{"compound": "Mg2ZnCdHg2Te6", "space_group": "Pmn21", "system": "2 + 2 superlattice", "method": "DFT-r2SCAN", "hole effective mass mh* harmonically averaged over directions [m₀]": 0.234}
{"compound": "Ga3SbPAs", "space_group": "Pm", "system": "2 + 2 superlattice", "method": "PBEsol+D3(BJ)", "mean atomic volume [Å³ per atom]": 23}